First-principles data

Cs₂CdS₂O₆ in R-3m by SevenNet-0+D3(BJ) (machine-learned potential) (remark: without LO-TO splitting) → maximum zone-center phonon frequency (no LO-TO splitting) 921 cm⁻¹
Ag₆AlSn in Pmm2 by MACE-MPA-0 (machine-learned potential) (remark: without LO-TO splitting) → maximum zone-center phonon frequency (no LO-TO splitting) 184 cm⁻¹